monoclinic HfO2, hafnium-site vanadium, charge -1, spin 1, about C1 symmetry, nucleus: V with 7 O at 2.02 to 2.30 Å, part of the defect and with the most spin
functional: HSE06
Voronoi atomic spin population ρ: 1.893 electrons
spin-up minus spin-down s occupation in the atom's PAW sphere: 0.010 electrons
Np↑ − Np↓ in the atom's PAW sphere: 0.014 electrons
atomic d spin population ρd (PAW sphere): 1.838 electrons